DFT results

With DFT-r2SCAN, we obtain for the (11-20) surface of SrLaPt2P2 (space group P-3m1) (4.1 Å film) a surface energy σ of 1.13 J m-2.

Calculations on neutral Cu_i in Al4 As4 In1 Sb1 (space group R3m) (40-atom cell) with TASK (remark: doubtful: the moment doesn't fit the electron count, so bands are partly filled on this k-mesh) yield a calculated largest eigenvalue gap in the neighborhood of the Fermi level of 0.253 eV and a calculated HOMO-LUMO gap of 0.000 eV.

Calculations on a neutral Pb vacancy in BaPbHgO2Br2 (space group Cm) (28-atom cell, from the pure elements) with AM05 (remark: doubtful: it includes the strain energy of another functional's geometry) yield a ΔE_f of 4.53 eV.

With DFT-r2SCAN, we obtain for Nb1 O9 Sr3 Ti2 (space group P-3m1) a density of states within about 0.4 eV of the Fermi energy of 0.194 states/eV per atom.

Calculations on the (100) surface of Mo3CrC4 (space group Imm2) (5.7 Å film) with DFT-r2SCAN yield an electron work function of 4.27 eV.

Calculations on a (100)-oriented surface of Ge1 O1 Sc1 (space group P4/nmm) (9.2 Å film) with DFT-PBEsol yield a surface energy σ of 1.11 J m-2.

Calculations on a (010)-oriented surface of orthorhombic beryllium silicon nitride (space group Pna21) (14.4 Å film) with DFT-HSE06 yield a ⟨d_NN⟩ of 1.708 Å, a separation of the film's two opposite outermost atomic planes of 12.93 Å and a minimum atomic pair distance r_min of 1.614 Å.

With WC, we obtain for a (001)-oriented surface of cadmium metastannate (space group Pnma) (11.0 Å film) a valence band maximum below the vacuum level of 6.66 eV.